First-principles data

[r²SCAN] Hf4GeSi3 (space group P21/m): lowest linear thermal expansion coefficient in any direction at 300 K (r2SCAN) = 6.5 ×10⁻⁶ K⁻¹, maximum directional CTE α_max (r2SCAN, 300 K) = 8.9 ×10⁻⁶ K⁻¹
[r²SCAN] Zr₈GeSi₇ (space group P1̄): lowest linear thermal expansion coefficient in any direction at 300 K (r2SCAN) = 6.6 ×10⁻⁶ K⁻¹, maximum directional CTE α_max (r2SCAN, 300 K) = 8.5 ×10⁻⁶ K⁻¹